Simulation summary

According to Boltzmann equation in r2SCAN, KZnAs (P63/mmc, hexagonal) (temperature: 300) has a mean lattice thermal conductivity at 300 K by the Boltzmann equation in r2SCAN of 4.01 W/(m K), a lattice thermal conductivity in r2SCAN at 300 K in the worst direction of 1.46 W/(m K), a ratio of the lattice thermal conductivity in r2SCAN at 300 K in the best direction to that in the worst of 3.6, a mean width of the phonons, as a share of their frequency, in r2SCAN at 300 K of 2.1 % and a share of the lattice thermal conductivity that is tunnelling between modes at 300 K by the Boltzmann equation in r2SCAN of 1.69 %.
At the r2SCAN level, the (221) surface plane of FeCoPt2 (P4/mmm, tetragonal) shows a work function of 4.57 eV.
According to r2SCAN, tungsten oxytetrafluoride (I4, tetragonal) has a calculated least direct gap of 5.18 eV.
At the HSE06 level, InAl3S6 (R3, rhombohedral) shows a net magnetic moment of 0.00 μB/atom.